First-principles data

crystal	symmetry	functional	net magnetization [μB per atom]
tetragonal Li<sub>7</sub>Ba<sub>2</sub>Zn	I4/mmm, tetragonal	r2SCAN	0.0
rhombohedral Hg<sub>7</sub>Sb<sub>2</sub>	R-3, rhombohedral	r²SCAN+rVV10	0.0
orthorhombic K<sub>2</sub>PtAs<sub>2</sub>	Cmcm, orthorhombic	r2SCAN	0.0
cubic Sc<sub>3</sub>ZrN<sub>4</sub>	Pm-3m, cubic	r2SCAN	0.0
Heusler LiPd<sub>2</sub>Ge	-	r2SCAN	0.0
Ba8Zr3O14	P2/c	r2SCAN	0.0
CsNbWN4	P63	r2SCAN	0.0
tetragonal Pb<sub>2</sub>OF<sub>2</sub>	P4<sub>2</sub>/nmc, tetragonal	r²SCAN+rVV10	0.0